Simulation summary

According to DD-RSH-CAM, a chlorine interstitial in MgO (remark: the guest may have taken a host atom's site; this charge state isn't settled) has a distance from the Cl atom to its nearest neighbour, Mg (charge +3) of 2.32 Å.
According to one-shot HSE06 on r²SCAN+rVV10 orbitals and geometries, a free-standing (110) thin film of cubic zinc blende GaN (space group F-43m), 10 cation layers thick (4.5 × 4.5 × 4.5 Å cell setting, 2×2 lateral supercell, uptake of 6 H2O per 57 Å² of each surface) (remark: the same calculation in r2SCAN+rVV10 missed its lab check) has a surface energy (mean of both faces, relative to the crystal and free H2O at 0 K) of -0.89 J/m² and an energy change from the bare film (per H2O taken up, negative if favorable) of -1.685 eV.
At the r²SCAN+rVV10 level, zb-Al0.75Sc0.25N:Mg,Hf with Mg on 4.17% and Hf on 4.17% of cation sites (zero pressure, one Al32Sc12Hf2Mg2N48 SQS) (remark: the same calculation in HSE06 missed its lab check) shows a calculated band gap (counting any defect levels) of 2.97 eV.
At the r²SCAN+rVV10//rev-vdW-DF2 level, CHCHC* dissociation to CHC* + CH* on Ni2Al3(10-11)-Al (remark: not checked against measurements) shows a reaction energy (each species adsorbed separately) of -0.52 eV.
According to HSE06 hybrid DFT, interstitial H in amorphous In-Sn oxide (In:Sn = 1:1) (mean over sites) (remark: a learned potential made the glass; not checked against measurements; in r2SCAN it would probably ionise first at some sites; a larger cell would probably lower r2SCAN's barrier at some sites) has a lowest single-hop barrier (charge -1, H moves among the metals) of 0.82 eV.
According to r2SCAN meta-GGA, S on O's site next to Sr on Hf's site in monoclinic HfO2 (space group P21/c) (in its lowest form at each charge) (remark: not checked against measurements) has a relaxation volume (charge +2, Fermi level at the valence band top) of 18.0 Å³, a relaxation volume (charge +2, Fermi level at the conduction band bottom) of 19.8 Å³, a slope of the formation energy with tensile biaxial strain in the (001) plane (charge +2, Fermi level at the valence band top) of -380 meV/% and a slope of the formation energy with tensile strain under uniaxial stress along [100] (charge +2, Fermi level at the valence band top) of -127 meV/%.
According to LAK on r²SCAN geometries, a Zn atom (bonded to 5 O at 1.94 to 2.35 Å) in non-crystalline In–Ga–Zn oxide with [In]:[Ga]:[Zn] = 1:2:1 (pristine, quenched model 8) (remark: such values missed their lab check; a learned potential made the glass) has a quadrupole coupling C_Q of ⁶⁷Zn of 24.4 MHz.
At the HISS level, F on O's site next to a vacancy of In in bixbyite In2O3 (space group Ia-3) (on the In site with 6 O neighbours at a mean 2.19 Å, net spin 1 μB at charge -1 and 0 μB at charge -2) (remark: one charge is never the lowest (negative U); such values missed their lab check) shows a relaxation energy (charge -1, from the geometry of charge -2) of 1.28 eV, a Huang Rhys factor (charge -1, from the geometry of charge -2) of 43, an effective phonon energy (charge -1, along the -1/-2 configuration coordinate) of 27 meV, a relaxation energy (charge -2, from the geometry of charge -1) of 1.36 eV, a Huang Rhys factor (charge -2, from the geometry of charge -1) of 41 and an effective phonon energy (charge -2, along the -1/-2 configuration coordinate) of 30 meV.